When Cs₂KRbMg₂Cd₂Sb₄ (Fmm2) (+1.2% strain applied along the [100] axis) is calculated with r2SCAN, the orientationally averaged effective hole mass (harmonic average) is 0.419 m_e, the ΔE vs. the undeformed cell is 0.676 meV per atom and the stress along the uniaxial loading direction (positive for tension) is 0.506 GPa.
When V₂MoO₈ (Cmm2) ((010) in-plane biaxial strain of -1%) is calculated with PBEsol, the orientationally averaged effective hole mass (harmonic average) is 1.840 m_e, the ΔE vs. the undeformed cell is 1.882 meV per atom and the average in-plane normal stress (+ tensile, − compressive) is -2.045 GPa.
When Mg₂ZnO₃ (I4/mmm) ((100) in-plane biaxial strain of -1%) is calculated with LDA (remark: doubtful), the orientationally averaged effective hole mass (harmonic average) is 0.807 m_e.
We ran r²SCAN+D3(BJ) on Hf₂ZrSnS₈ (P1) (at 1 GPa) and found that its orientationally averaged effective hole mass (harmonic average) is 0.693 m_e.